Simulation summary

DFT (PBEsol) run on CdAt2 (#164), sheet, 1-layer finished: ionization potential = 5.79 eV
r2SCAN+rVV10 run on NaFeGe2O6 (C2/c), (001) surface, 10.5 Å film (remark: not the ground state) finished: ionization potential = 6.68 eV
r2SCAN meta-GGA run on H2V2O5 (100) (#12), film thickness 6.0 Å finished: ionization potential = 5.28 eV
MS1 run on ordered In0.5Ga0.5Se0.5Te0.5 (#186), sheet, layer count 2 (remark: doubtful) finished: ionization potential = 5.76 eV
DFT (PBEsol) run on Sr3BeN2O (P4/mmm), (110) surface, 10.6 Å film finished: ionization potential = 2.84 eV
DFT-LDA run on MgGa2SiN4 (I-42m), (100) surface, 11.4 Å film finished: ionization potential = 6.21 eV
DFT-LDA run on InScSe2 (11-20) (#160), film thickness 9.6 Å finished: ionization potential = 4.94 eV
HSEsol run on VNbO5 (100) (#129), film thickness 16.9 Å finished: ionization potential = 8.48 eV
DFT (PBEsol) run on Na2RbSbO4 (100) (#121), film thickness 11.9 Å finished: ionization potential = 6.36 eV
BLYP run on Ti2TaO6 (001) (#136), film thickness 8.9 Å finished: ionization potential = 3.36 eV
r2SCAN meta-GGA run on Ga5N2P2Sb (11-20) (#160), film thickness 3.6 Å finished: ionization potential = 5.51 eV
r2SCAN meta-GGA run on perovskite calcium titanium trioxide (001) (#62), film thickness 8.0 Å finished: ionization potential = 6.36 eV
r2SCAN meta-GGA run on Mg2CdZnSe4 (Cm), (010) surface, 10.4 Å film finished: ionization potential = 6.26 eV
rVV10 run on ZnSn2O3 (#59), sheet, 1-layer finished: ionization potential = 5.37 eV
DFT (PBEsol) run on SnPb2S3 (100) (#59), film thickness 12.4 Å finished: ionization potential = 4.32 eV
HISS run on cubic magnesium dioxide (110), film thickness 6.8 Å finished: ionization potential = 6.99 eV